Calculated properties

freestanding HfO2 membrane with (-111) faces and 6 cation layers, derived from the monoclinic P21/c polymorph, neodymium doping in the second cation plane, 2 Nd in place of Hf plus 1 O vacancy per 44 Å², bare surfaces by PBEsol on r2SCAN+rVV10 geometries (remark: the same calculation in r2SCAN+rVV10 missed its lab check) => segregation energy from the film's middle (negative if favorable) -0.351 eV per Nd